DFT results

When the polar dissociation of an isolated NiHI molecule to NiI⁺ and H⁻ by electron impact is calculated with r2SCAN-D4//ωB97X-D3(BJ) (remark: not checked against measurements; an electronic state is unsure; a ground state's spin is unsure), the E$_{th}$ (thermochemical, 0 K) is 10.01 eV. We ran r2SCAN-D4/SMD//B3LYP-D4 with no outer waters on the aqueous conversion of [Pb(C3H4N2)(OH)(H2O)2]⁺ (distorted seesaw, singlet, ligand bound by 1 ring N, protonated at ring N) to [Pb(C3H4N2)(OH)(H2O)]⁺ (trigonal pyramidal, singlet, ligand bound by 1 ring N, protonated at ring N) (balanced by liquid water; ligand, in any protonation state: pyrazole) (remark: not checked against measurements) and found that its Gibbs energy change under standard-state conditions at 25 °C is -0.8 kJ/mol. When the reaction O-[C3H9Si]* + Ru(EtCp)(dmpd) → O-Ru(EtCp)* + [C3H9Si]dmpd (Ru(EtCp)(dmpd) = (2,4-dimethylpentadienyl)(ethylcyclopentadienyl)ruthenium) at a full inhibitor layer of (dimethylamino)trimethylsilane (bound by SiMe3(NMe2) + H* → SiC3H9* + C2H7N; 2.8 per nm²) on a-SiO$_2$ with an OH site density of 4.1 sites/nm² (1.45 nm² cell, gas at 10 Pa) is calculated with transition-state theory on optB88-vdW//r2SCAN+rVV10 (remark: not checked against measurements; from a constrained structure, not a true saddle; one patch of a glass that a learned potential made; the slab has a lower form; with estimated vibrations), the log10 k$_{fwd}$ (k$_{fwd}$ in s⁻¹, adsorbed reactant) at 250 °C is -24.2. When decomposition of adsorbed CH$_3$C(C)CC(CH)CH$_3$ to adsorbed CH$_3$C(C)CH and adsorbed CH$_3$CC on the Ru(10$\bar{1}$1) surface is calculated with rev-vdW-DF2 (remark: not checked against measurements), the reaction energy with each species adsorbed separately is -0.50 eV. When the reaction 3 IrCl(CO)3(g) + 13/6 Si3H8(g) → Ir3Si5(s) + 3/2 SiCl2(g) + 9 CO(g) + 26/3 H2(g) is calculated with r2SCAN+rVV10//rev-vdW-DF2 (remark: this method missed its lab check, putting depositions too far uphill), the E$_{elec}$(products) − E$_{elec}$(reactants) is -0.36 eV, the free energy of reaction, ΔG$_r$, at 200 °C and a partial pressure of 1 bar for each gas is -8.99 eV, the free energy of reaction, ΔG$_r$, at 300 °C and a partial pressure of 1 bar for each gas is -10.59 eV and the free energy of reaction, ΔG$_r$, at 400 °C and a partial pressure of 1 bar for each gas is -12.20 eV. We ran rev-vdW-DF2 on the reaction Mo((CH3)3CN)2Cl* → Mo((CH3)3CN)Cl* + (CH3)3CN* on Mo(110) (remark: this method puts whole depositions too far uphill) and found that its reaction energy with each species adsorbed separately is -1.08 eV. We ran LAK on r2SCAN geometries on an O atom (bonded to 2 In and 1 Ga at 1.85 to 2.14 Å) in a-InGaZnO$_4$ model prepared by cooling at 3 K/ps (defect-free, quenched sample 5) (remark: such values missed their lab check; a learned potential made the glass; the sign means little, as η is near 1) and found that its ¹⁷O NMR quadrupolar coupling parameter C_Q is 4.87 MHz. When O_i in a-In-Zn-O (In:Zn = 1:1) (at a site where it rests at charge 0 as a peroxide ion, with O bonded to Zn at 2.04 Å, In at 2.21 Å, Zn at 2.27 Å, and O bonded to Zn at 2.07 Å, In at 2.17 Å, Zn at 2.28 Å) is calculated with r²SCAN (remark: a learned potential made the glass; not checked against measurements, and a related check on crystals missed; a single hole may be bound too weakly; one site in one model), the trap depth E$_c$ − E$_t$ (0/−) is 0.36 eV and the trap level E$_t$ − E$_v$ (0/−) is 0.51 eV. When gaseous SnH3(CF3)⁻ (doublet, anion of: trihydrido(trifluoromethyl)tin) is calculated with ωB97X-D3(BJ), the shortest Sn–H bond length (central atom to ligand) is 1.746 Å, the longest Sn–H distance from the central atom to a ligand is 1.849 Å, the r(Sn-C) is 2.420 Å, the smallest ∠(C–Sn–H) is 91 deg, the largest carbon–tin–hydrogen bond angle is 167 deg and the smallest hydrogen–tin–hydrogen angle is 97 deg. We ran PBEsol on Y$_2$Ni$_2$In intermetallic (space group P4/mbm, #127) (r2SCAN structure) and found that its average Fermi velocity is 4.29 ×10⁵ m/s. When Mo:HfO$_2$, monoclinic P21/c, with Mo on 6.25% and compensating vacancies on 3.12% of the cation sites (stress-free, one quasi-random Hf29Mo2O64 cell) is calculated with r²SCAN (remark: not checked against measurements), the average high-frequency dielectric constant ε$_∞$ is 4.75. We ran ωB97M-V//ωB97X-D3(BJ) (ωB97X-V for some structures) on the gas-phase reaction MoOF4 + cyclo[OSiH2OSiH2OSiH2OSiH2] → MoO(OSiH2OSiH2OSiH2OSiH2F)F3 (second reactant: a molecular model of a siloxane ring of four Si; surface modeled: silica) and found that its quantum tunnelling correction factor at 100 °C from the Eckart model for the highest transition state is 1, its quantum tunnelling correction factor at 200 °C from the Eckart model for the highest transition state is 1, its quantum tunnelling correction factor at 300 °C from the Eckart model for the highest transition state is 1 and its quantum tunnelling correction factor at 400 °C from the Eckart model for the highest transition state is 1. We ran ωB97X-D3(BJ) on gaseous Fe(C2H4)(CO)4⁻ (doublet, in loosely held pieces, anion of: tetracarbonyl(ethylene)iron) and found that its zero-point energy is 2.305 eV. We ran PBEsol on a (001) TiO$_2$/SiO$_2$ SL (anatase) (2 and 2 cation planes in turn, stress-free, space group P21/m, the ideal anatase cell's axes a ≤ b) (remark: the same calculation in PBEsol on the r2SCAN+rVV10 structure missed its lab check) and found that its aa component of the electronic dielectric tensor is 5.06, its ε$_∞$ along b is 4.91 and its ε$_∞$ along c is 4.74. When a Co atom (in C4CoO4; bonded to 4 C, and to Si of the surface; Co-C 1.76 to 1.83 Å, Co-surface Si 2.46 Å) of reacted Co2(CO)8 (split into 2 × C4CoO4 (on Co and Si)) on (111)-oriented CoSi$_2$ with a bare surface ending in the atomic planes Si, Co, Si (coverage 0.91 per nm²) is calculated with RPBE ΔSCF on r2SCAN+rVV10 geometries (remark: not checked against measurements; other products may be lower; less sure for a transition metal in a compound), the ΔBE(Co 2p3/2) vs. Co bonded to 5 C and Co in Co$_2$(CO)$_8$(g) after adding Φ of the adsorbate-free surface is -1.84 eV. When Bi on Hf's site in HfZrO4 (space group P-1) (an ordered alloy, with the pure elements as reservoirs) is calculated with r2SCAN with HSE06 band edges (remark: not checked against measurements), the defect formation energy at mid-gap is 8.43 eV and the favoured charge state with the Fermi energy at the middle of the band gap is -1 e.